DFT results

r2SCAN-L predicts that a neutral missing Pt atom (VPt) (8-fold site) in Ca2Ge4Pt3Ta (space group P-4m2) (30-atom simulation cell) has a density of states within about 0.4 eV of the Fermi energy of 0.441 states/eV per atom.